Simulation summary

Crystal	Symmetry	Case	Functional	Remark	Result
a-InGaZnO4 surface at a coverage of 6.9 OH/nm²	-	band of the O-H stretch of weakly hydrogen-bonded OH bonded to Ga and In (one mode per cell) at the reacting site after the step O-H* + O-Si(SiCl3)Cl2* → (O)2Si(SiCl3)Cl* + HCl (earlier: Si2Cl6 binds at O-H and loses Cl as HCl; SiCl3 = trichlorosilyl), A_cell = 1.2 nm²	rev-vdW-DF2	not checked against measurements; one small patch, and a learned potential made the glass; the product may have lower forms	out-of-plane IR intensity per cell 19 km/mol
SiH3SiHSiH3 adsorbed on the Si-terminated CoSi2(111) surface pre-covered by 9.0 Cl nm⁻²	-	lateral cell area: 1.12 nm²	RPBE//rev-vdW-DF2	the same calculation in rev-vdW-DF2 missed its lab check on clean surfaces; the layer rearranges into a higher form than its reference, and a lower one may exist; a bond is so stretched that an adsorbate may be little more than its pieces; an adsorbed state may be short-lived; may include a further rebuilding of the surface; the clean surface was searched harder than the layer	adsorption energy difference from the bare surface (positive if weaker) 3.61 eV
the gas-phase dissociative ionization e⁻ + SbH2(OtBu) → SbH2⁺ + OtBu + 2 e⁻	-	-	r2SCAN-D4//ωB97X-D3(BJ)	not checked against measurements	0 K thermochemical limit for the reaction 11.40 eV
the gas-phase dissociative ionization e⁻ + Fe(chd)(CO)3 → Fe(chd)(CO)2 + CO⁺ + 2 e⁻	-	chd: 1,3-cyclohexadiene	ωB97M-V//ωB97X-D3(BJ)	not checked against measurements; the double hybrid and the other functionals disagree; a ground state's spin is unsure	0 K thermochemical limit for the reaction 15.96 eV
C on N's site near the interface of SiO2 on the polar faces of GaN	-	3.9 Å into the GaN from interface 1, the Ga face, (0001), of GaN against SiO2	TASK	one site in one model; the same calculation in HSE06 missed its lab check	Et − Ev (0/-1), GaN 0.42 eV
the gas-phase protolysis MoOClI3 + HI → MoOI4 + HCl	-	-	transition-state theory with Eckart tunneling on ωB97M-V//ωB97X-D3(BJ)	this method missed its lab check on rates; part of the path wasn't followed, so the barrier may be higher	base-10 logarithm of the limiting high-pressure rate constant k∞ in cm³ molecule⁻¹ s⁻¹ at 100 °C -20.6; base-10 logarithm of the limiting high-pressure rate constant k∞ in cm³ molecule⁻¹ s⁻¹ at 200 °C -19.2; base-10 logarithm of the limiting high-pressure rate constant k∞ in cm³ molecule⁻¹ s⁻¹ at 300 °C -18.3; base-10 logarithm of the limiting high-pressure rate constant k∞ in cm³ molecule⁻¹ s⁻¹ at 400 °C -17.7
partially F-terminated AlN(0001) (three F to every four top Al atoms)	-	W atom (bonded to 6 F, and to F of the surface) of intact adsorbed WF6, surface coverage 1.00 nm⁻²	HSE06 ΔSCF on r2SCAN+rVV10 geometries	its lab check passed, but had no case like this; the slab has an unscreened polarization field; the slab's own field lowers the top's lines by roughly 0.55 eV against the substrate's; its calibration, in a metal, may not carry over; a bond of the surface opens; less sure, as electrons probably drifted into a level that the hole pulls down; functionals disagree widely; less sure for a transition metal in a compound	W 4f7/2 binding energy (referenced to the vacuum level of the adsorbate-free surface, calibrated to one measured line) 45.60 eV
cubic boron nitride	-	B-site vanadium, N↑ − N↓ equivalent to 0 μB at q = +2 and 1 μB at q = +1	HSE06 hybrid DFT	such values missed their lab check	E_rel (q = +2, from the q = +1 geometry) 0.52 eV; Huang–Rhys factor S for relaxation in charge state +2 from the geometry of charge state +1 4.5; energy of the effective phonon mode at charge +2, 1D configuration coordinate for the +2/+1 transition 103 meV; E_rel (q = +1, from the q = +2 geometry) 0.56 eV; Huang–Rhys factor S for relaxation in charge state +1 from the geometry of charge state +2 4.7; energy of the effective phonon mode at charge +1, 1D configuration coordinate for the +2/+1 transition 109 meV
amorphous In-Zn oxide (In:Zn = 2:1)	-	In atom (with a share of the trapped electrons; neighbours O at 2.15, 2.25, 2.31 and 2.31 Å; nearest metal In at 2.77 Å; 2.65 Å from the defect) at interstitial H (charge -1; as a hydroxyl; nearest metals In at 2.5 Å, Zn at 2.5 Å, In at 2.6 Å, In at 2.7 Å and In at 3.0 Å)	r2SCAN meta-GGA	a learned potential made the glass; it may ionize in a larger cell; metals trap two of the electrons, and in HSE06 such forms are almost never as stable as charge +1	excess s-electron population in the atomic sphere over that of the same atom in the absence of the defect 0.14
MgO	Fm-3m	B on Mg's site next to Ti on Mg's site, charge -1, spin 1, about Cs symmetry, nucleus: Ti with 6 O at 2.08 to 2.28 Å and 1 B at 2.17 Å, part of the defect and with the most spin	DD-PBE0 on HSE06 geometries	not checked against measurements	⁴⁷Ti quadrupolar coupling constant -37.0 MHz
m-zirconia	-	Ag interstitial, at the global minimum of its migration energy profile	DFT (PBEsol)	a rival form or path lies close; the supercell may bias an open shell's anisotropy; not checked against measurements	lowest principal value of the defect elastic dipole, q = +2, Fermi energy at the valence-band maximum (expansion positive) 4.8 eV; intermediate principal component of the defect elastic dipole in charge state +2, Fermi energy at the valence-band maximum, positive for a defect that expands the host 14.6 eV; largest elastic dipole eigenvalue at charge +2, Fermi energy at the valence-band maximum (positive if the lattice expands) 17.3 eV
rutile GeO2	P42/mnm	Mo on Ge's site, charge 0, spin 1, about D2h symmetry	DD-PBE0 on HSE06 geometries	-	sum of Ge atomic spin populations 0.07 electrons; sum of Mo atomic spin populations 1.57 electrons; sum of O atomic spin populations 0.36 electrons
K on Ta's site in amorphous Ta50C25N25	-	mean over sites	RPBE on r2SCAN geometries	not checked against measurements; a learned potential made the glass	energy of substitution with K and Ta chemical potentials taken from the bulk elements 4.77 eV
(101) surface of α-cristobalite SiO2 with 4.9 Q³ silanols per nm²	-	reaction O-SiHCl2* + H2O → O-SiCl2(OH)* + H2 (co-reactant's ligand exchange; following O-H* + SiHCl3 → O-SiHCl2* + HCl; the grafted Si is bonded to one O of the surface), lateral cell size 1.63 nm²	transition-state theory on rev-vdW-DF2//r2SCAN+rVV10	r2SCAN+rVV10 missed its lab check on barriers	base-10 logarithm of the forward reaction rate (s⁻¹ per vacant site) for the gaseous reactant at 1 Torr and 100 °C -6.8; base-10 logarithm of the forward reaction rate (s⁻¹ per vacant site) for the gaseous reactant at 1 Torr and 200 °C -5.3; base-10 logarithm of the forward reaction rate (s⁻¹ per vacant site) for the gaseous reactant at 1 Torr and 300 °C -4.3; base-10 logarithm of the forward reaction rate (s⁻¹ per vacant site) for the gaseous reactant at 1 Torr and 400 °C -3.6; log10 k for the surface reaction of the adsorbed reactant (k in s⁻¹, 100 °C) -4.3; log10 k for the surface reaction of the adsorbed reactant (k in s⁻¹, 200 °C) -1.1
WOF4(g) + CH3OH(g) → W(s) + CO2(g) + 4 HF(g)	-	-	rev-vdW-DF2	this method missed its lab check, putting depositions too far uphill	electronic energy of reaction 2.89 eV; free energy change of the reaction at 200 °C, 1 bar of each gas 0.92 eV; free energy change of the reaction at 300 °C, 1 bar of each gas 0.54 eV; free energy change of the reaction at 400 °C, 1 bar of each gas 0.16 eV
Ti	P63/mmc	dissolved K	RPBE on r2SCAN geometries	the same calculation in r2SCAN missed its lab check on differences between solutes; this route is in doubt	Q_vac (equilibrium, from the most stable site) 2.23 eV